Simulation summary

Mg3Hf2TiN6 (space group C2/m), electrons
functional: HSE06 + spin-orbit coupling
highest power factor over relaxation time (300 K): 12 ×10¹⁰ W/(m K² s)
highest power factor over relaxation time (600 K): 33 ×10¹⁰ W/(m K² s)
highest power factor over relaxation time (900 K): 55 ×10¹⁰ W/(m K² s)